Computed values

Ge₄La₂Pt₃Y in P-4m2 by DFT (r2SCAN) → mean imaginary part of the interband dielectric function from 800 to 2500 nm 29
PdPtZn in Cm by DFT (r2SCAN) → mean imaginary part of the interband dielectric function from 800 to 2500 nm 38
B₄VW₃ in Pmm2 by DFT (r2SCAN) → mean imaginary part of the interband dielectric function from 800 to 2500 nm 37
CuP₄Ru₆ in P-6m2 by DFT (r2SCAN) → mean imaginary part of the interband dielectric function from 800 to 2500 nm 42
CHf₂Ni in Cmcm by DFT (r2SCAN) → mean imaginary part of the interband dielectric function from 800 to 2500 nm 19
CuNiTa in P-6m2 by DFT (r2SCAN) → mean imaginary part of the interband dielectric function from 800 to 2500 nm 22
Sc5PtIn4 in P4/mmm by DFT (r2SCAN) → mean imaginary part of the interband dielectric function from 800 to 2500 nm 26
Zr2CuAuGa2 in P3m1 by DFT (r2SCAN) → mean imaginary part of the interband dielectric function from 800 to 2500 nm 24
Cr₂IrNi in P4/mmm by DFT (r2SCAN) → mean imaginary part of the interband dielectric function from 800 to 2500 nm 41
La2PtSn2 in C2/m by DFT (r2SCAN) → mean imaginary part of the interband dielectric function from 800 to 2500 nm 24
Ba₅GeSi₂ in I4/mcm by DFT (r2SCAN) → mean imaginary part of the interband dielectric function from 800 to 2500 nm 13
Ga₅NiY in P4/mmm by DFT (r2SCAN) → mean imaginary part of the interband dielectric function from 800 to 2500 nm 30
B₂NiW in Pnma by DFT (r2SCAN) → mean imaginary part of the interband dielectric function from 800 to 2500 nm 40
Hf₃MoZn₂ in Cmmm by DFT (r2SCAN) → mean imaginary part of the interband dielectric function from 800 to 2500 nm 33
Au₉Cu₂Pd in P4/mmm by DFT (r2SCAN) → mean imaginary part of the interband dielectric function from 800 to 2500 nm 12
Fe₂NbNi in P4/mmm by DFT (r2SCAN) → mean imaginary part of the interband dielectric function from 800 to 2500 nm 30